[optB88-vdW] TiAuAg2 (I4/mmm), on the lattice of ScAuAg2: magnetization M = 0.2 μB per atom